1. tetragonal SrCdSi3 (I4mm, no. 107): GGA-PBE density 4.368 g/cm³, mean distance to the nearest neighbour 2.708 Å, lattice constant a 4.639 Å, mean distance from the Cd site to its 5 nearest neighbours 2.701 Å